Computed values

r2SCAN predicts that Li5AgO4 (Fddd) has a net spin moment of 0.00 μ_B/atom. PBEsol gives Pd3As2Se4 (Pbca) a compression modulus of 108 GPa.